Simulation summary

transition-state theory on optB88-vdW//r2SCAN+rVV10 predicts that the reaction O-H* + Ru(PhEt)(Et-chd) → O-Ru(PhEt)(Et-chd·H)* (Ru(PhEt)(Et-chd) = (1-ethyl-1,4-cyclohexadiene)(ethylbenzene)ruthenium) at a full inhibitor layer of bis(dimethylamino)dimethylsilane (bound by SiMe2(NMe2)2 + H* → SiC4H12N* + C2H7N; 0.7 per nm²) on methyl-terminated amorphous SiO2 with residual OH (2.8 Si-CH3 and 1.4 OH per nm²), a model of SiOCH (surface cell area 1.45 nm², p = 10 Pa) (remark: not checked against measurements; one patch of a glass that a learned potential made; the slab may have a lower form; with estimated vibrations) has an Arrhenius activation energy referenced to the adsorbed state at 250 °C of 1.72 eV, a decadic logarithm of the rate coefficient in s⁻¹ for reaction out of the adsorbed state at 250 °C of -4.0, a decadic logarithm of the reverse reaction rate constant, k in s⁻¹, at 250 °C of 2.3 and a base-10 logarithm of the per-site forward rate in s⁻¹ at 250 °C, assuming no reverse reaction of -10.6.